Simulation summary

[DFT (PBE)] cubic BeB₆ (Fm3̄m): formation energy = 0.19 eV atom⁻¹ [experiment: BeB6 (phase not stated): formation enthalpy = -26 kcal/mol (298 K)]
[rev-vdW-DF2] monoclinic Na₂TiS₃ (C2/m): mass density = 2.72 g/cm3, signed distance to the hull of all other phases (positive above) = -38 meV atom⁻¹
[DFT (r2SCAN)] monoclinic KLiBe₂H₆ (C2): formation energy = -0.29 eV atom⁻¹
[r²SCAN+U] orthorhombic CsKCoO₃ (Ama2): volume per atom = 20.0 Å³ per atom
[HSEsol] KPrS2 (R-3m): mass density = 3.68 g/cm3, signed distance to the hull of all other phases (positive above) = -146 meV atom⁻¹
[DFT (r2SCAN)] tetragonal HfCuGe (I4/mmm): volume per atom = 15.9 Å³ per atom
[r²SCAN+rVV10] Ba2AsCl (R-3m): net magnetic moment μ = 0.00 μB/atom
[DFT (r2SCAN)] tetragonal Mn₅RhPd₂ (I4/mmm): shear modulus μ = 45 GPa, E-modulus = 121 GPa
[r²SCAN with independent particles and HSE06's gap, at 589 nm] tetragonal CaLa₂Cu₂O₆ (I4/mmm), gap: HSE06, wavelength: 589, thickness: 500: sub-direct-gap refractive index n(589 nm) = 2.44, Δn at 589 nm (for hν < direct E_g) = 0.489
[r²SCAN+U] rhombohedral Ba₂FeRuO₆ (R3̄m): theoretical band-gap energy = 1.15 eV
[DFT (r2SCAN)] monoclinic SnGe₅As₄ (C2/m): net magnetic moment μ = 0.00 μB/atom
[PBEsol+DMFT at 600 K with a fixed double counting, paramagnetic] D03 Fe3Ga (Fm-3m), double counting: fixed, kelvin: 600: DMFT gap in the paramagnetic phase = 0.0 eV, largest persistent on-site moment along one axis in the paramagnetic DMFT solution = 2.3 Bohr magnetons, largest unscreened (instantaneous) local moment along one axis within DMFT = 2.63 Bohr magnetons
[DFT (PBE)] LaCuBi2 (P4/nmm), compare: mixture: volume per atom (PBE) = 27.09 Å³ per atom, formation energy (DFT-PBE) = -0.554 eV atom⁻¹
[hybrid DFT (HSE06)] orthorhombic ferrous phosphite (Pnma): theoretical band-gap energy = 4.22 eV
[DFT (r2SCAN)] Ca3Ni2Rh7B6 (Cmmm), no spin: formation energy = -0.58 eV atom⁻¹
[DFT (r2SCAN)] tetragonal Mn₂PdRhTe₂ (P4̄m2): formation energy = -0.46 eV atom⁻¹
[DFT (r2SCAN)] monoclinic Tl₂BaF₈ (C2/m): mass density = 7.62 g/cm3, signed distance to the hull of all other phases (positive above) = -32 meV atom⁻¹, cohesive energy (E_coh) = 3.86 eV atom⁻¹
[DFT (r2SCAN)] ScRh2Sn (Fm-3m), (110) surface: work function φ = 4.07 eV
[DFT (PBE)] cubic LiFeCoGe (F4̄3m): formation energy = -0.17 eV atom⁻¹
[r²SCAN+rVV10] hexagonal TaRhSn (P6̄2m): volume per atom = 17.1 Å³ per atom
[DFT (PBE)] ScTi2Zn2 (I4/mmm): theoretical band-gap energy = 0.00 eV
[DFT (r2SCAN)] hexagonal Cs₂NaAlF₆ (P6̄m2): net magnetic moment μ = 0.00 μB/atom
[DFT (PBEsol)] monoclinic LiCuO₂ (C2/m), compare: structure: volume calculated with the PBEsol functional = 9.32 Å³ per atom, PBEsol formation enthalpy ΔH_f at 0 K = -1.134 eV atom⁻¹
[PBEsol, Reuss's bound at 300 K] wulfenite (lead molybdenum oxide) (I4₁/a): Reuss-averaged bulk modulus at 300 K (PBEsol) = 68.5 GPa [experiment: bulk modulus = 72.4 GPa (wulfenite, single crystal, 298 K, adiabatic)]
[DFT (r2SCAN)] trigonal LiSrInAs₂ (P3m1): mass density = 4.77 g/cm3, cohesive energy (E_coh) = 3.25 eV atom⁻¹, D(E_F) = 0.003 per eV per atom
[DFT (r2SCAN)] tetragonal CaLa₂Ag₂ (P4/mbm): formation energy = -0.21 eV atom⁻¹
[DFT (PBE)] NaCaP (P4/nmm): theoretical min. direct gap = 1.49 eV
[hybrid DFT (HSE06)] Tl2AgScI6 (Fm-3m): theoretical min. direct gap = 3.06 eV
[DFT (r2SCAN)] tetragonal Sr₃Lu₂O₅Cl₂ (I4/mmm): formation energy = -3.29 eV atom⁻¹
[r²SCAN+rVV10] monoclinic Ti₂SnS₅ (C2/m): formation energy = -1.23 eV atom⁻¹
[DFT (r2SCAN)] cubic ZrCoNiGa (F4̄3m): formation energy = -0.50 eV atom⁻¹
[r²SCAN+rVV10] AuPS4 (P-1): mass density = 3.86 g/cm3, signed distance to the hull of all other phases (positive above) = -26 meV atom⁻¹, cohesive energy (E_coh) = 3.46 eV atom⁻¹